crystal  functional  remark  result
film of CaAg(010) (Cmcm) on SiC(110) (F-43m)  r2SCAN+rVV10  -  shortest distance across 2.32 Å; interface dipole -2.55 eV
Os(0001) on SnO2(110) (rutile structure)  r2SCAN+rVV10  -  spacing 1.77 Å
InAs(110) covered by C49-TiSi2  r2SCAN with HSE06 band edges  this method failed a lab check: a barrier's change between two contacts on one III–V crystal; this method failed a lab check: a barrier's change between two nitrides or other such compounds on Si or Ge  electron barrier -0.38 eV; hole barrier 0.63 eV
β-Ga2O3(001) covered by NbGa3  r2SCAN with HSE06 band edges  this method failed its lab check  electron barrier 0.68 eV; hole barrier 3.51 eV
R-3m PtCoO2(0001) on P-6c2 BaTiSi3O9(11-20)  r2SCAN+rVV10 with HSE06 band edges  this method failed a lab check: a barrier's change between two metals on one substrate  electron barrier 1.80 eV; hole barrier 3.26 eV
Ga2AsP(100) (P-4m2) [zincblende (110)] grown on BaSe(100) (Fm-3m)  r2SCAN+rVV10 with HSE06 band edges  -  valence offset (film less substrate) 0.86 eV; conduction offset (film less substrate) -0.05 eV
film of PrH2(111) (Fm-3m) on LaVO4(010) (P2_1/c)  r2SCAN+rVV10  this method failed a lab check: work of separation  work of separation 0.95 J/m²
film of LaLuO3(100) (Pnma) on Pt(100) (Fm-3m)  r2SCAN+rVV10  an idealized interface; this method failed its lab check  inverse interface capacitance with frozen ions -0.6 m²/F; added equivalent oxide thickness with frozen ions -0.2 Å
film of La2BiO2(103) (I4/mmm) on CaGa2As2(10-14) (R-3m)  r2SCAN+rVV10  -  shortest distance across 2.26 Å; interface dipole 0.03 eV
TiSi(110) (Pnma)/Zn2SnO4(100) (Imma) [spinel (110)]  r2SCAN+rVV10 with HSE06 band edges  this method failed a lab check: a barrier's change between two metals on one substrate  electron barrier 0.05 eV; hole barrier 2.76 eV
Cmcm TaB(001) on P212121 Ag2GeO3(011)  r2SCAN+rVV10  this method failed a lab check: work of separation  work of separation 3.19 J/m²
Ta5Ge3(110) (I4/mcm)/MgPdF6(01-12) (R-3)  r2SCAN+rVV10 with HSE06 band edges  this method failed a lab check: a barrier's change between two metals on one substrate  electron barrier 0.75 eV; hole barrier 3.49 eV
orthorhombic perovskite-structured CaZrO3(001) with a RuAl(110) overlayer  r2SCAN+rVV10 with HSE06 band edges  -  electron barrier 2.01 eV
BP(110) covered by Ho  r2SCAN with HSE06 band edges  this method failed a lab check: a barrier's change between two contacts on one III–V crystal; this method failed a lab check: a barrier's change between two nitrides or other such compounds on Si or Ge; 4f levels left out  electron barrier 1.28 eV; hole barrier 0.66 eV
4H-SiC/amorphous In0.7Ti0.3O1.2N0.3 interface  r2SCAN  a learned potential made the glass  insulator density 5.625 g/cm³; insulator's optical permittivity 5.136
ζ-Fe2N-structured W2C(111) with a CuPd(110) overlayer  r2SCAN+rVV10  -  work of separation 3.42 J/m²; work of adhesion (at most twice the metal's surface energy) 3.42 J/m²; contact angle 41 degrees; spacing 1.69 Å
Ag2SiS3(001) (P2_1/c) grown on MgF2(100) (P4_2/mnm)  r2SCAN+rVV10 with HSE06 band edges  -  valence offset (film less substrate) 5.39 eV; conduction offset (film less substrate) -1.73 eV
Pm-3m Ti3AlN(100) on P-4m2 InGaSb2(001) [zincblende (100)]  r2SCAN+rVV10 with HSE06 band edges  this method failed a lab check: a barrier's change between two metals on one substrate  electron barrier 0.08 eV; hole barrier 0.03 eV
rutile-structured ZnF2(110) with a Mo(110) overlayer  r2SCAN+rVV10  -  spacing 1.78 Å
Si(111) covered by Ti5Si3, with interfacial Pd  r2SCAN with HSE06 band edges  this method failed its lab check  electron barrier 0.41 eV; hole barrier 0.71 eV
AlN(000-1) covered by Zr  r2SCAN with HSE06 band edges  this method failed its lab check  electron barrier 0.59 eV; hole barrier 5.02 eV
Cu3Au(111) on AlF3(10−10) (rhombohedral trifluoride structure)  r2SCAN+rVV10  this method failed a lab check: a work of adhesion's change between two substrates  work of separation 0.23 J/m²; work of adhesion (at most twice the metal's surface energy) 0.23 J/m²; contact angle 149 degrees
Pmn21 AgCu2PS4(010) on P2/c GdTaO4(11-1)  r2SCAN+rVV10  -  work of separation 0.57 J/m²; shortest distance across 2.10 Å; interface dipole 0.40 eV
Al2O3(0001) (R-3c) grown on Tl2O(0001) (R-3m)  r2SCAN+rVV10 with HSE06 band edges  -  valence offset (film less substrate) -2.20 eV; conduction offset (film less substrate) 5.03 eV
Pm-3m SrTl(100) on Pmn21 Cu2MgSiSe4(010)  r2SCAN+rVV10 with HSE06 band edges  this method failed a lab check: a barrier's change between two metals on one substrate  electron barrier 0.56 eV; hole barrier 1.55 eV
largely disordered Ru3Ba on amorphous HfO2  r2SCAN with HSE06 band edges  a learned potential made the glass; doubtful  hole barrier 4.283 eV
Sc3Ti deposited on amorphous Al2O3  r2SCAN  a learned potential made the glass  work function of the parted electrode 3.056 eV; unrelaxed work of separation 4.554 J/m²
GaN(100) (F-43m) grown on Lu2O3(100) (Ia-3)  r2SCAN+rVV10 with HSE06 band edges  -  valence offset (film less substrate) 1.62 eV; conduction offset (film less substrate) -1.09 eV
film of InGaO3(0001) (P6_3/mmc) on Ag2MoO4(111) (Fd-3m)  r2SCAN+rVV10  -  work of separation 1.27 J/m²; shortest distance across 1.88 Å; interface dipole -0.44 eV
ilmenite-structured MgTiO3(10−14) with a Cr(110) overlayer  r2SCAN+rVV10 with HSE06 band edges  -  electron barrier 0.99 eV
ZnSnP2(110) (I-42d) grown on AlInAs2(100) (P-4m2) [zincblende (110)]  r2SCAN+rVV10 with dielectric-dependent hybrid r2SCAN band edges  not checked against measurements  valence offset (film less substrate) -0.11 eV; conduction offset (film less substrate) 0.08 eV
film of Ti5Si4(001) (P4_12_12) on MgO(100) (Fm-3m)  r2SCAN+rVV10  -  shortest distance across 1.97 Å; interface dipole 1.35 eV